Simulation summary

Cu2ZnGeTe3S in Cm | HSE06 with spin-orbit coupling | HSE06 band gap including spin-orbit coupling 0.37 eV | energy separation between the VBM and the split-off band in HSE06 0.525 eV | HSE06 spin splitting at the valence band maximum 65 meV | linear spin-splitting coefficient at the valence band maximum (HSE06) 1.01 eV Å | Rashba character of the spin texture around the valence band maximum in HSE06 90 % | proportion of spin along one axis at the top of the valence band (HSE06 functional) 50 %
indium monophosphide | HSE06 with spin-orbit coupling | HSE06 band gap including spin-orbit coupling 1.38 eV | energy separation between the VBM and the split-off band in HSE06 0.119 eV | HSE06 spin splitting at the valence band maximum 0.000 meV | CB-edge spin splitting Δ_c from HSE06 0.000 meV | HSE06 k-linear spin-splitting coefficient at the CBM 0.00 eV Å | Rashba contribution to the spin texture at the conduction band edge (HSE06) 0.00 % [experiment: band gap 1.3 eV (300 K)]